Calculated properties

Crystal & Space group & System & Theory & Result \\
\hline
Y4Ag2ZnGa & R-3m & +3.38% shear strain between [1-100] and [11-20] & DFT (LDA) & density of states within about 0.2 eV of the Fermi level 0.950 states/eV per atom \\
Fe2Ga2O5 & P-3m1 & - & DFT-HSE06 & density of states within about 0.2 eV of the Fermi level 0.116 states/eV per atom; spin polarisation near the Fermi level -86.35 %; largest spin moment on one atom 3.650 μB \\